DFT results

PtNi4Cu4 (I4/mmm), (100) surface, 7.6 Å film by GGA-PBEsol -> E$_{vac}$ − E$_{F}$ 4.5 eV
Hf$_{3}$C$_{2}$N (P-3m1), (10-10) surface, slab thickness = 8.4 Å by r2SCAN+SOC -> E$_{vac}$ − E$_{F}$ 4.5 eV
Hf2TaSi2 (P4/mbm), (100) surface, 10.2 Å film by HSE06 -> E$_{vac}$ − E$_{F}$ 3.9 eV
Zr$_{2}$CoSi (zirconium cobalt silicide) (Pmc2$_{1}$), (010) surface, slab thickness = 10.6 Å by HSE06 -> E$_{vac}$ − E$_{F}$ 3.7 eV
intermetallic AgZn$_{4}$ (C2/m), (001) surface, slab thickness = 5.5 Å by r2SCAN+SOC -> E$_{vac}$ − E$_{F}$ 4.2 eV
intermetallic HfPd$_{2}$Au$_{6}$, thin (100)-oriented layer, about 12 Å thick, orientation given in the ordered crystal's axes, with mercury in place of the outermost gold by WC -> E$_{vac}$ − E$_{F}$ 4.4 eV
CsCl-type AgLa, (110) surface, slab thickness = 10.6 Å by GGA-PBEsol -> E$_{vac}$ − E$_{F}$ 2.9 eV
Au2Ag8Zn (C2/m), (110) surface, 7.8 Å film by GGA-PBEsol -> E$_{vac}$ − E$_{F}$ 4.4 eV